- near-interface V_N in a SiO$_{2}$/Si$_{3}$N$_{4}$ stack, distance to interface 2 = 6.2 Å, in a-Si$_{3}$N$_{4}$, Si coordination number 3: r2SCAN (remark: one site in one model; one charge is only metastable; the glass itself may hold the carrier; not converged with the cell's size; the same calculation in HSE06 missed its lab check) ε(-3/-4) − E$_{VBM}$, a-Si$_{3}$N$_{4}$ 3.70 eV